Simulation summary

* beta-Si3N4, Ge substitutional on N, charge 0, spin 1/2, on the N site with 3 Si at a mean 1.73 Å, about C3h symmetry, nucleus: N with 3 Si at 1.73 Å, 5.77 Å from the atom with the most spin, mean of 2 alike: HSE06 (remark: this charge is never the stable one) isotropic ¹⁴N hfcc 0.56 MHz, dipolar hyperfine coupling T of ¹⁴N (A∥ = A_iso + 2T) 0.23 MHz, C_Q(¹⁴N) -2.32 MHz, η 0.00, site spin magnetisation (Voronoi-cell integration) 0.004 electrons, p-projected spin magnetization within the atom's PAW sphere 0.002 electrons
* GaN, vacant Ga site complexed with an O substitutional on N, charge +1, spin 3/2, about Cs symmetry, nucleus: N with 3 Ga at 1.93 to 1.94 Å, with the most spin, mean of 3 alike: PBEsol on HSE06 geometries (remark: a state with opposed spins is lower; the ground state is unsure) isotropic ¹⁴N hfcc 7.73 MHz, dipolar hyperfine coupling T of ¹⁴N (A∥ = A_iso + 2T) 10.3 MHz, C_Q(¹⁴N) 2.87 MHz, site spin magnetisation (Voronoi-cell integration) 0.703 electrons